At the optB88-vdW//rev-vdW-DF2 level, the Ir(211) surface step HCOOH(a) → HCOO(a) + H(a) (1.6 MeCp/nm² preadsorbed) (periodic surface cell of 1.82 square nanometres) (remark: the same calculation in rev-vdW-DF2 missed its lab check on clean surfaces' barriers; the clean surface's cell may differ in width) shows a transition-state destabilisation relative to the clean surface, both energies referenced to the gas (positive = less stable) of -0.05 eV.

According to r²SCAN, the Ti-O pair (Ti on Co's site and interstitial O) in Co in Fm-3m (108-site supercell, 3.96 Å apart, sharing 1 host neighbour, O beside 6 Co, antiparallel moments) has a Ti site moment, m(Ti) of 0.73 Bohr magnetons and an O site moment, m(O) of 0.17 Bohr magnetons.